Q: What does r²SCAN give for Zr2Co2Au (space group P4/mbm)?
A: The slowest magnon speed is 51 km/s.